Simulation summary

Task: estimate the DFT (r2SCAN) result for the (100) surface of tetragonal In2Pd (I4/mcm) (13.1-Å-thick slab).
Answer: mean distance to the nearest neighbour 2.754 Å, distance between the film's outermost nuclei 11.72 Å and shortest distance between two atoms 2.720 Å